compound & system & method & remark & E$_{HOMO}$ − E$_{vac}$ of the slab before reaction [eV] & E$_{LUMO}$ − E$_{vac}$ of the slab before reaction [eV] & transition-state shift in the cell's outward dipole moment, referenced to the surface before the step [e Å] \\
\hline
amorphous SiO$_{2}$ with a surface OH density of 4.1 nm⁻² & etch step (*O)3Si(OH) + H3PO4(g) → (*O)2Si(OH)(OPO(OH)2) + *OH (H3PO4 breaking the Si-O back bond), initial d(Si-O) = 1.59, 1.62, 1.64, 1.65 Å at the reacting Si, 1.65 Å bond broken, cell area 1.45 nm² & r²SCAN+rVV10 & one patch of a glass that a learned potential made; one site of one small amorphous model; the surface is metastable, as it has a lower form & -8.14 & -1.94 & 0.28 \\